First-principles data

1. monoclinic Hf3W3C5 (Cm), +1.5% equibiaxial strain in (001), other strain components zero: r2SCAN average nearest-neighbor distance 2.128 angstrom, shortest W nearest-neighbour distance 2.060 angstrom, longest W–X distance (X = first-shell neighbor) 2.272 angstrom
2. tetragonal H4InNF4 (I4/mcm), keeping the H4GaNF4 lattice: PBE+D3(BJ) average nearest-neighbor distance 1.526 angstrom, average nearest-neighbor distance at the 6-coordinate In site 2.025 angstrom
3. tetragonal ordered Sc0.5Ga0.5N (P4/mmm), keeping the ScAlN2 lattice: PBEsol average nearest-neighbor distance 2.147 angstrom, average nearest-neighbor distance at the 6-coordinate Ga site 2.151 angstrom
4. cubic BaSrZr2O6 (Fm-3m), +1.6% equibiaxial strain in (111), other strain components zero: PBEsol average nearest-neighbor distance 2.275 angstrom, shortest Ba nearest-neighbour distance 2.959 angstrom, longest Ba–X distance (X = first-shell neighbor) 2.991 angstrom
5. LuLaPCl (R3m), on the lattice of LuYPCl: PBEsol average nearest-neighbor distance 2.688 angstrom, average nearest-neighbor distance at the 6-coordinate La site 2.875 angstrom
6. hexagonal Ru6BSi2 (P-62m), keeping the Ni6BSi2 lattice: PBE average nearest-neighbor distance 2.223 angstrom, first-shell ⟨d⟩ at the Ru site 2.485 angstrom
7. rhombohedral InAlAsSb (R3m), uniaxially strained by -1.5% along [0001], zero transverse strain: PBE average nearest-neighbor distance 2.571 angstrom, shortest Sb nearest-neighbour distance 2.682 angstrom, longest Sb–X distance (X = first-shell neighbor) 2.839 angstrom
8. orthorhombic WCrO6 (Cmm2), [010], [001] shear strain component = +3.6%: PBE average nearest-neighbor distance 1.717 angstrom, shortest W nearest-neighbour distance 1.774 angstrom, longest W–X distance (X = first-shell neighbor) 2.164 angstrom
9. MoTe2, 2D slab, uniaxial strain ε_yy = +0.8%, y in-plane and ⊥ shortest lattice vector: PBEsol average nearest-neighbor distance 2.706 angstrom, thickness d from the bottommost to the topmost atom 3.603 angstrom, shortest Mo nearest-neighbour distance 2.706 angstrom, longest Mo–X distance (X = first-shell neighbor) 2.712 angstrom, in-plane strain perpendicular to the loading direction -0.163 %
10. Ag4PdAuSn2 (Pm), on the lattice of Ag4PdNiSn2: PBEsol average nearest-neighbor distance 2.799 angstrom, average nearest-neighbor distance at the 12-coordinate Au site 2.877 angstrom
11. triclinic Ga6As3PSb2 (P1), +3% equibiaxial strain in (001), other strain components zero: PBEsol average nearest-neighbor distance 2.491 angstrom, shortest As nearest-neighbour distance 2.492 angstrom, longest As–X distance (X = first-shell neighbor) 2.547 angstrom
12. alpha-Na2CO3, +4.5% equibiaxial strain in (0001), other strain components zero: PBE average nearest-neighbor distance 1.741 angstrom, shortest C nearest-neighbour distance 1.304 angstrom, longest C–X distance (X = first-shell neighbor) 1.304 angstrom